r2SCAN run on CaCu5-type LaCu5 (P6/mmm) finished: bare Drude plasma energy = 5.10 eV, smallest eigenvalue of the unscreened plasma frequency tensor = 4.08 eV, lowest-energy plasmon = 8.36 eV, plasmonic figure of merit −ε′/ε″ at 633 nm = 0.69, solar absorptance of an opaque sample = 33 %, VLT (10 nm film) = 40 %
r2SCAN run on Ga2Ru2Ca2C (C2/m) finished: bare Drude plasma energy = 3.21 eV, smallest eigenvalue of the unscreened plasma frequency tensor = 2.37 eV, lowest-energy plasmon = 14.40 eV, solar absorptance of an opaque sample = 48 %, VLT (10 nm film) = 30 %, spectral width of the hyperbolic regime = 0.00 eV
r2SCAN run on InZn3Ca (Cmme) finished: bare Drude plasma energy = 6.15 eV, smallest eigenvalue of the unscreened plasma frequency tensor = 6.00 eV, lowest-energy plasmon = 11.73 eV, plasmonic figure of merit −ε′/ε″ at 633 nm = 0.53, solar absorptance of an opaque sample = 30 %, VLT (10 nm film) = 29 %
r2SCAN run on Rh4SrSb12 (Im-3) finished: bare Drude plasma energy = 1.99 eV, lowest-energy plasmon = 15.79 eV, solar absorptance of an opaque sample = 49 %, VLT (10 nm film) = 14 %, average interband dielectric loss factor ε″ over the 800–2500 nm band = 13
r2SCAN run on Sc3Pd12Zn (P4/mmm) finished: bare Drude plasma energy = 4.09 eV, smallest eigenvalue of the unscreened plasma frequency tensor = 3.24 eV, lowest-energy plasmon = 9.14 eV, solar absorptance of an opaque sample = 43 %, VLT (10 nm film) = 13 %, spectral width of the hyperbolic regime = 0.00 eV
r2SCAN run on Mg4In3Ga2 (C2/m) finished: bare Drude plasma energy = 6.37 eV, smallest eigenvalue of the unscreened plasma frequency tensor = 4.63 eV, lowest-energy plasmon = 12.04 eV, plasmonic figure of merit −ε′/ε″ at 633 nm = 0.70, solar absorptance of an opaque sample = 22 %, VLT (10 nm film) = 12 %
r2SCAN run on ZrMo (Imma) finished: bare Drude plasma energy = 5.32 eV, smallest eigenvalue of the unscreened plasma frequency tensor = 4.42 eV, lowest-energy plasmon = 11.06 eV, solar absorptance of an opaque sample = 38 %, VLT (10 nm film) = 17 %, spectral width of the hyperbolic regime = 0.00 eV
r2SCAN run on AlMn4Hf (F-43m) finished: bare Drude plasma energy = 2.04 eV, lowest-energy plasmon = 17.63 eV, plasmonic figure of merit −ε′/ε″ at 633 nm = 0.27, solar absorptance of an opaque sample = 38 %, VLT (10 nm film) = 19 %, average interband dielectric loss factor ε″ over the 800–2500 nm band = 54
r2SCAN run on SnV2Ta (P4/mmm) finished: bare Drude plasma energy = 3.12 eV, smallest eigenvalue of the unscreened plasma frequency tensor = 3.01 eV, lowest-energy plasmon = 18.65 eV, solar absorptance of an opaque sample = 45 %, VLT (10 nm film) = 17 %, spectral width of the hyperbolic regime = 0.00 eV
r2SCAN run on Mo2NbGe6 (C222) finished: bare Drude plasma energy = 2.50 eV, smallest eigenvalue of the unscreened plasma frequency tensor = 2.40 eV, lowest-energy plasmon = 20.01 eV, solar absorptance of an opaque sample = 45 %, VLT (10 nm film) = 13 %, spectral width of the hyperbolic regime = 0.00 eV
r2SCAN run on SnTi2ScN (P4/mmm) finished: bare Drude plasma energy = 2.26 eV, solar absorptance of an opaque sample = 48 %, VLT (10 nm film) = 28 %, average interband dielectric loss factor ε″ over the 800–2500 nm band = 33
r2SCAN run on Pt5Sn (R32) finished: bare Drude plasma energy = 4.96 eV, smallest eigenvalue of the unscreened plasma frequency tensor = 4.20 eV, lowest-energy plasmon = 22.47 eV, plasmonic figure of merit −ε′/ε″ at 633 nm = 0.46, solar absorptance of an opaque sample = 34 %, VLT (10 nm film) = 24 %
r2SCAN run on Ga5AuSc6 (Cmmm) finished: bare Drude plasma energy = 2.87 eV, smallest eigenvalue of the unscreened plasma frequency tensor = 2.50 eV, lowest-energy plasmon = 13.96 eV, solar absorptance of an opaque sample = 44 %, VLT (10 nm film) = 22 %, spectral width of the hyperbolic regime = 0.00 eV
r2SCAN run on PtRhYCa (F-43m) finished: bare Drude plasma energy = 3.86 eV, lowest-energy plasmon = 10.86 eV, plasmonic figure of merit −ε′/ε″ at 633 nm = 0.78, solar absorptance of an opaque sample = 33 %, VLT (10 nm film) = 40 %, average interband dielectric loss factor ε″ over the 800–2500 nm band = 44
r2SCAN run on RhSn4 (I41/acd) finished: bare Drude plasma energy = 3.93 eV, smallest eigenvalue of the unscreened plasma frequency tensor = 3.79 eV, lowest-energy plasmon = 14.76 eV, plasmonic figure of merit −ε′/ε″ at 633 nm = 0.05, solar absorptance of an opaque sample = 36 %, VLT (10 nm film) = 14 %
r2SCAN run on Sc4SbS3 (P6_3/mmc) finished: bare Drude plasma energy = 3.43 eV, smallest eigenvalue of the unscreened plasma frequency tensor = 1.56 eV, lowest-energy plasmon = 18.81 eV, plasmonic figure of merit −ε′/ε″ at 633 nm = 0.65, solar absorptance of an opaque sample = 42 %, VLT (10 nm film) = 56 %
r²SCAN+rVV10 run on HgEu3O (Pm-3m) finished: bare Drude plasma energy = 2.92 eV, lowest-energy plasmon = 8.34 eV, solar absorptance of an opaque sample = 50 %, VLT (10 nm film) = 40 %, average interband dielectric loss factor ε″ over the 800–2500 nm band = 23
r2SCAN run on InZn2Ca4 (R-3m) finished: bare Drude plasma energy = 3.22 eV, smallest eigenvalue of the unscreened plasma frequency tensor = 3.10 eV, lowest-energy plasmon = 10.63 eV, plasmonic figure of merit −ε′/ε″ at 633 nm = 0.97, solar absorptance of an opaque sample = 34 %, VLT (10 nm film) = 44 %
r2SCAN run on InAu6Ge2 (C2/m) finished: bare Drude plasma energy = 5.39 eV, smallest eigenvalue of the unscreened plasma frequency tensor = 4.09 eV, lowest-energy plasmon = 11.15 eV, plasmonic figure of merit −ε′/ε″ at 633 nm = 0.95, solar absorptance of an opaque sample = 25 %, VLT (10 nm film) = 20 %
r2SCAN run on Al2PdBa (Cmcm) finished: bare Drude plasma energy = 3.88 eV, smallest eigenvalue of the unscreened plasma frequency tensor = 2.86 eV, lowest-energy plasmon = 10.90 eV, plasmonic figure of merit −ε′/ε″ at 633 nm = 0.28, solar absorptance of an opaque sample = 44 %, VLT (10 nm film) = 45 %
r2SCAN run on AlTaTi2C2 (P6_3/mmc) finished: bare Drude plasma energy = 3.06 eV, lowest-energy plasmon = 18.35 eV, solar absorptance of an opaque sample = 47 %, VLT (10 nm film) = 25 %, spectral width of the hyperbolic regime = 0.00 eV, average interband dielectric loss factor ε″ over the 800–2500 nm band = 31
r2SCAN run on GaAuY2 (P2_1/m) finished: bare Drude plasma energy = 2.48 eV, smallest eigenvalue of the unscreened plasma frequency tensor = 1.34 eV, lowest-energy plasmon = 13.12 eV, plasmonic figure of merit −ε′/ε″ at 633 nm = 0.28, solar absorptance of an opaque sample = 43 %, VLT (10 nm film) = 34 %
r2SCAN run on D019 yttrium trialuminide finished: bare Drude plasma energy = 4.44 eV, smallest eigenvalue of the unscreened plasma frequency tensor = 3.60 eV, lowest-energy plasmon = 14.62 eV, solar absorptance of an opaque sample = 39 %, VLT (10 nm film) = 14 %, spectral width of the hyperbolic regime = 0.00 eV
r2SCAN run on Au6PtSc2 (C2/m) finished: bare Drude plasma energy = 4.42 eV, smallest eigenvalue of the unscreened plasma frequency tensor = 4.00 eV, lowest-energy plasmon = 10.85 eV, solar absorptance of an opaque sample = 43 %, VLT (10 nm film) = 25 %, spectral width of the hyperbolic regime = 0.00 eV
r2SCAN run on SnIn2Pd2 (Pmmn) finished: bare Drude plasma energy = 5.84 eV, smallest eigenvalue of the unscreened plasma frequency tensor = 4.69 eV, lowest-energy plasmon = 12.32 eV, plasmonic figure of merit −ε′/ε″ at 633 nm = 0.49, solar absorptance of an opaque sample = 32 %, VLT (10 nm film) = 23 %
r2SCAN run on HfZr5In6 (Immm) finished: bare Drude plasma energy = 4.71 eV, smallest eigenvalue of the unscreened plasma frequency tensor = 3.97 eV, lowest-energy plasmon = 14.29 eV, solar absorptance of an opaque sample = 47 %, VLT (10 nm film) = 29 %, spectral width of the hyperbolic regime = 0.00 eV
r2SCAN run on In3Pd2RuMg3 (P-62m) finished: bare Drude plasma energy = 4.07 eV, lowest-energy plasmon = 13.12 eV, plasmonic figure of merit −ε′/ε″ at 633 nm = 0.49, solar absorptance of an opaque sample = 35 %, VLT (10 nm film) = 28 %, spectral width of the hyperbolic regime = 0.00 eV
r2SCAN run on Au4YLa (C2/m) finished: bare Drude plasma energy = 4.73 eV, smallest eigenvalue of the unscreened plasma frequency tensor = 4.43 eV, lowest-energy plasmon = 11.36 eV, plasmonic figure of merit −ε′/ε″ at 633 nm = 0.07, solar absorptance of an opaque sample = 46 %, VLT (10 nm film) = 35 %
r2SCAN run on BeNbTaB (Amm2) finished: bare Drude plasma energy = 4.86 eV, smallest eigenvalue of the unscreened plasma frequency tensor = 3.96 eV, lowest-energy plasmon = 8.02 eV, solar absorptance of an opaque sample = 47 %, VLT (10 nm film) = 24 %, spectral width of the hyperbolic regime = 0.00 eV
r²SCAN+rVV10 run on CaSnBi (Cmcm) finished: bare Drude plasma energy = 5.78 eV, smallest eigenvalue of the unscreened plasma frequency tensor = 5.27 eV, lowest-energy plasmon = 13.09 eV, plasmonic figure of merit −ε′/ε″ at 633 nm = 0.68, solar absorptance of an opaque sample = 29 %, VLT (10 nm film) = 24 %
r2SCAN run on IrCa3C4 (C2/m) finished: bare Drude plasma energy = 2.63 eV, smallest eigenvalue of the unscreened plasma frequency tensor = 1.31 eV, lowest-energy plasmon = 1.08 eV, spectral width of the transmission window above the plasmon = 0.00 eV, solar absorptance of an opaque sample = 65 %, VLT (10 nm film) = 47 %
r²SCAN+rVV10 run on Y8AuTe4Se3 (R-3m) finished: bare Drude plasma energy = 2.73 eV, smallest eigenvalue of the unscreened plasma frequency tensor = 2.35 eV, lowest-energy plasmon = 15.77 eV, solar absorptance of an opaque sample = 56 %, VLT (10 nm film) = 56 %, spectral width of the hyperbolic regime = 0.00 eV